[LDA] Tl2Na2PBr [#99]: formation enthalpy = -0.5 eV/atom
[PET-OMat-S (machine-learned potential)] Ru5Mo3 [#155]: formation enthalpy = 0.1 eV/atom
[MACE-MPA-0 (machine-learned potential)] CdSnSe2 [P4/nmm] (remark: doubtful: it includes the strain energy of another functional's geometry): formation enthalpy = -0.3 eV/atom
[SevenNet-l3i5 (machine-learned potential)] Zr2N2O [#11], starting from the P-1 structure: formation enthalpy = -2.0 eV/atom
[revPBE] Cs2RbPb3I9 [#164] (remark: doubtful: it includes the strain energy of another functional's geometry): formation enthalpy = -1.1 eV/atom
[PET-MAD-S 1.6 (machine-learned potential)] Sc6GaC2Bi [#123]: formation enthalpy = -0.9 eV/atom
[r²SCAN] C15 CaAl2 [#227]: formation enthalpy = -0.4 eV/atom; vs experiment: formation enthalpy = -100 kJ/mol
[PBE] ordered Ba0.5Sr0.5HfO3 [#123]: formation enthalpy = -3.4 eV/atom
[PBE] RuNbO4 [Cmmm] (remark: doubtful: it includes the strain energy of another functional's geometry): formation enthalpy = -1.9 eV/atom
[revPBE] ordered Sr0.5Ca0.5TiO3 [#38]: formation enthalpy = -3.1 eV/atom
[PBEsol] Cr3GaP [#113]: formation enthalpy = 0.1 eV/atom
[PBE] Hf4C3N [#166]: formation enthalpy = -1.3 eV/atom
[PET-OMAD-S (machine-learned potential)] MgPd6Au [#123]: formation enthalpy = -0.3 eV/atom
[LDA] ordered Sn0.125Si0.875 [#146]: formation enthalpy = 0.2 eV/atom
[PBE+D3(BJ)] HfMoS4 [P-6m2]: formation enthalpy = -1.2 eV/atom
[PET-OMAD-S (machine-learned potential)] ZnGeAs2 [R3m]: formation enthalpy = -0.1 eV/atom; vs experiment: ZnGeAs2 (I-42d): formation enthalpy = -73.2 kJ/mol
[PET-MAD-S 1.6 (machine-learned potential)] Pb2SbCl [#123]: formation enthalpy = -0.4 eV/atom
[AM05] delafossite CuInO2 [R-3m]: formation enthalpy = -1.1 eV/atom
[PBE+U] Ba2TiCrO6 [P3m1]: formation enthalpy = -3.1 eV/atom
[MACE-MPA-0 (machine-learned potential)] ordered Cd0.25Zn0.75S [#6]: formation enthalpy = -0.8 eV/atom
[rev-vdW-DF2] rock-salt HgS [Fm-3m], started as R3m: formation enthalpy = -0.1 eV/atom; vs experiment: HgS (P3121): formation enthalpy = -58.2 kJ/mol (298 K, red form)